compound	system	functional	remark	barrier to hop into a neighbouring Ta vacancy [eV]
K-for-Ta substitution in amorphous Ta50N32O18	mean over sites	DFT-r2SCAN	not checked against measurements; a learned potential made the glass; only 1 site gave a value; sites were chosen for an easy hop of the host's atom	0.18